Simulation summary

At the LAK level, HfZrSi2O8 (space group Imm2) (remark: doubtful: it includes the strain energy of another functional's geometry) shows an E_f of -3.16 eV per atom.